DFT results

Task: estimate the r2SCAN result for As2CaZn2 in P-3m1, trigonal.
Answer: hole mass (in the ab plane) 0.28 m_e and hole mass (along c) 0.59 m_e

Q: What does r2SCAN give for Na3S3Sb in P213, cubic?
A: The distance to the next valence band is 0.00 eV.